{"compound": "tetragonal La3N6Nb2", "space_group": "I4/mmm, #139", "system": "r2SCAN lattice parameters and atomic positions", "method": "r2SCAN", "ballistic conductance per unit area across the (001) plane [×10¹⁵ S/m²]": 0.0360, "ballistic conductance per unit area across the (100) plane [×10¹⁵ S/m²]": 0.248, "ballistic conductance per unit area across the (110) plane [×10¹⁵ S/m²]": 0.265, "ballistic conductance per unit area across the (101) plane [×10¹⁵ S/m²]": 0.243, "ballistic conductance per unit area across the (111) plane [×10¹⁵ S/m²]": 0.262}
{"compound": "CrB-type vanadium monoboride", "space_group": "Cmcm, #63", "method": "r2SCAN", "remark": "not checked against measurements", "ballistic conductance per unit area across the (111) plane [×10¹⁵ S/m²]": 0.542, "⟨G/A⟩ in the ballistic limit, averaged over all plane normals [×10¹⁵ S/m²]": 0.561}
{"compound": "rhombohedral Li8Pb3", "space_group": "R-3m, #166", "system": "r2SCAN lattice parameters and atomic positions", "method": "r2SCAN with spin–orbit coupling", "ballistic conductance per unit area across the (0001) plane [×10¹⁵ S/m²]": 0.207, "ballistic conductance per unit area across the (10-10) plane [×10¹⁵ S/m²]": 0.344, "ballistic conductance per unit area across the (11-20) plane [×10¹⁵ S/m²]": 0.342, "ballistic conductance per unit area across the (10-11) plane [×10¹⁵ S/m²]": 0.340}
{"compound": "PtSbSe", "space_group": "P213", "system": "r2SCAN structure", "method": "HSE06", "ballistic conductance per unit area across the (001) plane [×10¹⁵ S/m²]": 0.345, "ballistic conductance per unit area across the (110) plane [×10¹⁵ S/m²]": 0.326, "ballistic conductance per unit area across the (111) plane [×10¹⁵ S/m²]": 0.330}
{"compound": "hexagonal Cu3Sn", "space_group": "P6_3/mmc, #194", "system": "r2SCAN lattice parameters and atomic positions", "method": "HSE06", "ballistic conductance per unit area across the (0001) plane [×10¹⁵ S/m²]": 0.716, "ballistic conductance per unit area across the (10-10) plane [×10¹⁵ S/m²]": 0.728, "ballistic conductance per unit area across the (11-20) plane [×10¹⁵ S/m²]": 0.748, "ballistic conductance per unit area across the (10-11) plane [×10¹⁵ S/m²]": 0.763}
{"compound": "InTe", "space_group": "Fm-3m", "system": "r2SCAN structure", "method": "r2SCAN", "remark": "without dispersion, so weakly bound layers or chains may lie too far apart", "ballistic conductance per unit area across the (001) plane [×10¹⁵ S/m²]": 0.556, "ballistic conductance per unit area across the (110) plane [×10¹⁵ S/m²]": 0.625, "ballistic conductance per unit area across the (111) plane [×10¹⁵ S/m²]": 0.646}
{"compound": "Nb3S4", "space_group": "P63/m", "system": "r2SCAN structure", "method": "HSE06", "ballistic conductance per unit area across the (0001) plane [×10¹⁵ S/m²]": 0.293, "ballistic conductance per unit area across the (10-10) plane [×10¹⁵ S/m²]": 0.0720, "ballistic conductance per unit area across the (11-20) plane [×10¹⁵ S/m²]": 0.0725, "ballistic conductance per unit area across the (10-11) plane [×10¹⁵ S/m²]": 0.272}
{"compound": "orthorhombic AlMgSi", "space_group": "Pnma, #62", "system": "r2SCAN-relaxed structure, b < a < c", "method": "LAK", "ballistic conductance per unit area across the (001) plane [×10¹⁵ S/m²]": 0.551, "ballistic conductance per unit area across the (100) plane [×10¹⁵ S/m²]": 0.256, "ballistic conductance per unit area across the (010) plane [×10¹⁵ S/m²]": 0.650, "ballistic conductance per unit area across the (110) plane [×10¹⁵ S/m²]": 0.571, "ballistic conductance per unit area across the (101) plane [×10¹⁵ S/m²]": 0.393, "ballistic conductance per unit area across the (011) plane [×10¹⁵ S/m²]": 0.612}
{"compound": "tetragonal P2Rh2Sr", "space_group": "I4/mmm, #139", "system": "r2SCAN lattice parameters and atomic positions", "method": "r2SCAN with spin–orbit coupling", "ballistic conductance per unit area across the (001) plane [×10¹⁵ S/m²]": 0.442, "ballistic conductance per unit area across the (100) plane [×10¹⁵ S/m²]": 0.545, "ballistic conductance per unit area across the (110) plane [×10¹⁵ S/m²]": 0.580, "ballistic conductance per unit area across the (101) plane [×10¹⁵ S/m²]": 0.544, "ballistic conductance per unit area across the (111) plane [×10¹⁵ S/m²]": 0.577}
{"compound": "orthorhombic Pd2Si3Y3", "space_group": "Cmcm, #63", "system": "structure optimized with r2SCAN, axes chosen so that c > b > a", "method": "r2SCAN", "ballistic conductance per unit area across the (001) plane [×10¹⁵ S/m²]": 0.132, "ballistic conductance per unit area across the (100) plane [×10¹⁵ S/m²]": 0.271, "ballistic conductance per unit area across the (010) plane [×10¹⁵ S/m²]": 0.273, "ballistic conductance per unit area across the (110) plane [×10¹⁵ S/m²]": 0.268, "ballistic conductance per unit area across the (101) plane [×10¹⁵ S/m²]": 0.263, "ballistic conductance per unit area across the (011) plane [×10¹⁵ S/m²]": 0.230}
{"compound": "hexagonal HfReSi", "space_group": "P-62m, #189", "system": "r2SCAN lattice parameters and atomic positions", "method": "PBEsol", "ballistic conductance per unit area across the (0001) plane [×10¹⁵ S/m²]": 0.291, "ballistic conductance per unit area across the (10-10) plane [×10¹⁵ S/m²]": 0.136, "ballistic conductance per unit area across the (11-20) plane [×10¹⁵ S/m²]": 0.142, "ballistic conductance per unit area across the (10-11) plane [×10¹⁵ S/m²]": 0.270}
{"compound": "Rh5Ge3", "space_group": "Pbam", "system": "r2SCAN structure, axes c < a < b", "method": "r2SCAN with spin–orbit coupling", "ballistic conductance per unit area across the (111) plane [×10¹⁵ S/m²]": 0.373}